Calculated properties

According to r2SCAN meta-GGA, C40 MoSi2(10-10) (terminated by half a plane of Si over Mo, from the bulk band edges) has a CBM depth below vacuum of 4.06 eV. According to r2SCAN meta-GGA, Au3Ca5(101) [I4/mcm, #140] (terminated by half a plane of Ca over Ca and Au) has a work function Φ of 2.76 eV. At the r2SCAN+rVV10 level, Nb5Se2 [I4/mmm, #139] shows an enthalpy of formation of -0.53 eV/atom. According to r2SCAN meta-GGA, Ca2SeS(10-14) [R-3m, #166] (terminated by Ca2SeS over Ca2SeS, from the bulk band edges) has an IP of 4.91 eV. According to r2SCAN with HSE06 band edges, V(Y) in YAM (Al2Y4O9) (4e site at (0.41, 0.63, 0.06), most favorable growth conditions for the defect) has an energy of formation for net charge +3 with the electron chemical potential at the VBM of 3.48 eV, an energy of formation for net charge +2 with the electron chemical potential at the VBM of 3.73 eV, an energy of formation for net charge +1 with the electron chemical potential at the VBM of 4.64 eV, an energy of formation for net charge 0 with the electron chemical potential at the VBM of 6.03 eV, an energy of formation for net charge -1 with the electron chemical potential at the VBM of 7.81 eV and an energy of formation for net charge -2 with the electron chemical potential at the VBM of 9.23 eV. According to r2SCAN+U, WScCa2O6(10-1) [P21/c, #14] (terminated by O over O and O) has an E_surf of 1.34 J m⁻². According to r2SCAN+U, α-MoNiO4(110) (terminated by half a plane of O over Mo) has a directionally averaged tensile surface stress of 1.1 N/m. At the HSE06 hybrid DFT level, Al2Ba3S6(001) [C2/c, #15] (terminated by Ba over S, from the bulk band edges) shows a CBM depth below vacuum of 1.63 eV. According to r2SCAN with HSE06 band edges, V(N) in spinel Si3N4 has a ZPL of the conduction-band-to-defect transition (initial charge state +2) of 3.37 eV, a reorganization energy for electron capture by the q = +2 defect of 1.05 eV, an average vibrational quantum for electron capture by a centre of charge +2 of 77 meV, a lower limit of the Huang-Rhys parameter for electron capture at q = +2 of 13.6, a classical nonradiative multiphonon (NMP) barrier for electron capture in charge state +2 of 1.29 eV and a luminescence band maximum for radiative capture of an electron by the defect with charge +2 of 2.32 eV. According to r2SCAN+rVV10 with HSE06 band edges, In on Ag's site in AgInSeS [Cc] (in the growth that favours it most) (remark: further charges may be stable) has an E_form (EF at midgap) of 0.65 eV. According to r2SCAN meta-GGA, a random substitutional alloy of Co0.5Sc0.5Pt3 [Pm-3m, #221] has an enthalpy of formation of -0.60 eV/atom. According to r2SCAN with HSE06 band edges, vanadium at the beryllium position in α-BeO has a zero-phonon line for hole capture in charge state 0 of 5.39 eV, a relaxation energy for hole capture in charge state 0 of 1.22 eV, a mean phonon energy ħω for hole capture at q = 0 of 101 meV, a lower-bound estimate of the Huang–Rhys parameter S for hole trapping in charge state 0 of 12.0, a classical hole capture barrier from the configuration coordinate diagram (initial charge 0) of 3.56 eV and an emission peak energy for radiative hole capture in charge state 0 of 4.17 eV.